Calculated properties

crystal, method, remark, "change in enthalpy on reaction, ΔH, at 298 K [eV]"
reaction Mo((CH3)3CN)2(N(CH3)2)2(g) + 6 (CH3)3CNH2(g) → Mo(s) + 12 CH3CH2CH3(g) + 5 N2(g), ωB97M(2) with measured sublimation enthalpies, the same calculation in ωB97M-V missed its lab check, -4.52
the reaction RhH(PF3)4(g) + 1/8 (CH3)3CNH2(g) → Rh(s) + 4 PF3(g) + 1/2 CH4(g) + 1/8 NH3(g), ωB97M(2) with measured sublimation enthalpies, the same calculation in ωB97M-V missed its lab check, 1.82
reaction Ru(C2H5)Cp(CO)2(g) + CH3OH(g) → Ru(s) + 7/2 C2H4(g) + 3 CO(g), ωB97M(2) with measured sublimation enthalpies, the same calculation in ωB97M-V missed its lab check, 3.28